- HfSiCl (P4/nmm): r²SCAN+rVV10 density 7.19 g/cm3, E_coh per atom 5.27 eV/atom, density of states at the Fermi energy 0.355 per eV per atom
- LuY2H4 (P-3m1): r²SCAN density 5.82 g/cm3, decomposition energy (negative if stable) 62 meV per atom, E_coh per atom 3.75 eV/atom, density of states at the Fermi energy 0.30 per eV per atom